Calculated properties

When InGa₂Al₃Sb₆ (indium gallium aluminum antimonide) in R3 is calculated with DFT (r2SCAN), the unit-cell edge length a is 7.603 Å, the cell length c is 21.69 Å, the theoretical density is 4.889 g cm⁻³, the mean nearest-neighbour distance is 2.676 Å and the avg. distance from Sb to its 4 NNs is 2.697 Å.